DFT results

Si4AsN3O2 (P1, No. 1), P1-ordered, unlike-pair fraction 42% by evGW@r2SCAN => calculated band gap 5.43 eV
potassium trifluorocobaltate(II) (P4/mmm, No. 123), uniaxial strain ε = +1.5% along [001] by LDA => calculated band gap 0.00 eV
Be2CaNa2F8 (R-3m, No. 166) by PBE0 => calculated band gap 10.11 eV
vanadium(V) oxide arsenate (P4/nmm, No. 129) by HSE06+D3 => calculated band gap 3.44 eV
PtNiCo2Hf4 (Pm, No. 6), P = 10 GPa by OFR2 => calculated band gap 0.00 eV
SmSI (R-3m, No. 166) by HLE17 => calculated band gap 0.00 eV
Sr3GeO (Pnma, No. 62) by sX-LDA => calculated band gap 0.44 eV
GeSnO4 (C2), at 7.5 GPa by GW (G₀W₀@PBE) => calculated band gap 3.10 eV
CrMo2ZrN4 (P3m1, No. 156) by LDA => calculated band gap 0.00 eV
HgPtF6 (R-3) by HSE06 => calculated band gap 3.85 eV
PdLaSi2 (Cmcm, No. 63), under biaxial strain of +2.25% in the (001) plane by HISS+SOC => calculated band gap 0.00 eV
CaSeO3 (P21/c), +0.75% biaxial strain in the (010) plane by HSE06 => calculated band gap 5.78 eV
GaHf4S8 (F-43m, No. 216) by LDA (VWN) => calculated band gap 0.00 eV
SrO6Br2 (C2/c) by HSE06 => calculated band gap 6.00 eV
MgGaInO4 (R3m, No. 160) by r²SCAN => calculated band gap 2.72 eV
FeZrLuGe2 (C2/m, No. 12), at the lattice parameters of ScZrFeGe2 by HSE06 => calculated band gap 0.00 eV